DFT results

compound; space group; theory; result
RbAsF6; R-3; r2SCAN+rVV10; energy of formation -2.7 eV/atom
RbSrCo2O4; I-4; r2SCAN+U; calculated band gap 1.1 eV